RPBE//r2SCAN+rVV10 gives the initially clean (100) surface of ZrN after 4.8 N per nm² have each been replaced by 3 F (0.84 nm^2 surface supercell) (remark: a rebuilt layer, which a real surface needn't reach; its electronic state is in doubt) a WF of 4.53 eV and a ΔWF vs. unmodified surface of 2.40 eV.
r2SCAN meta-GGA gives the $\mathrm{O_{i}}$–$\mathrm{O_{i}}$ center in cubic O$_{3}$Y$_{2}$ (charge -2, C1 symmetry, local vibrational mode: the 4th highest of 4, mostly of atoms other than the defect's O and O) (remark: its lab check passed, but had no case like this; may lie within the host's longitudinal optical band) a harmonic frequency of 628 cm-1 and a vibrational frequency in the harmonic approximation with both oxygen atoms of the defect as oxygen-18 rather than oxygen-16 of 626 cm-1.